compound  symmetry  system  method  remark  result
tetragonal Ru4GeSi3  P4/mmm  (110)-oriented surface, 4.1 Å thick film  r²SCAN  -  surface energy 1.8 J/m²
tetragonal NiAl2O4 (nickel aluminate)  I41/amd  Zr-on-Ni substitution (Zr_Ni), substituted fraction x = 1/4  HISS  doubtful: the cell isn't fully relaxed  net spin moment of the cell 4 μB; largest spin moment on one atom 1.510 μB
rhombohedral scandium gold germanide Sc4Au3Ge  R-3m  -  PBEsol  -  elastic constant C33 148.2 GPa; elastic constant C44 3.57 GPa; Poisson's ratio (Hill average) 0.440
fcc iridium  Fm-3m  -  r²SCAN+rVV10  -  density of states within about 0.4 eV of the Fermi level 0.888 states/eV per atom
trigonal intermetallic YScCu2Ga2  P-3m1  (11-20)-oriented surface, 8.5 Å thick film  HSE06  -  calculated band gap 0.0 eV
triclinic Sn2GeTe4  P-1  Al-on-Sn substitution (Al_Sn), substituted fraction x = 1/10  r²SCAN  -  lattice constant a 4.179 Å; lattice constant b 7.358 Å; lattice constant c 8.303 Å; mean distance from the doped site to its 6 nearest neighbours 2.891 Å; change in volume per atom -0.600 %
Sr3PbCu2O4F4  Amm2  -  PBEsol  -  density of states within about 0.4 eV of the Fermi level 0.170 states/eV per atom; energy of mixing from Sr2CuO2F2 and Pb2CuO2F2 in the I4/mmm structure -5.577 meV/atom
monoclinic barium bismuth oxide Ba4Bi2O  P21/m  neutral missing Ba atom (v_Ba) (site 3 of 3), supercell size: 28 atoms  SOGGA  doubtful: the moment doesn't fit the electron count, so bands are partly filled on this k-mesh  net spin moment of the cell 0.714 μB; largest spin moment on one atom 0.091 μB
hexagonal intermetallic NbCu2  P6/mmm  (10-11)-oriented surface, 10.5 Å thick film  HSE06  -  work function 4.2 eV
LuScS2Br2  -  I substituting for Br (next to 2 Lu) in a sheet, 1 in 12  r²SCAN+D3(BJ)  doubtful: it includes the strain energy of another functional's geometry  substitution energy 0.6 eV
tetragonal strontium nickel silicide SrNi2Si2  I4/mmm  (101)-oriented surface, 11.2 Å thick film  r²SCAN  -  surface energy 1.2 J/m²
BaPbOsO6  P312  -  PBEsol  -  lattice constant a 5.674 Å; lattice constant c 5.391 Å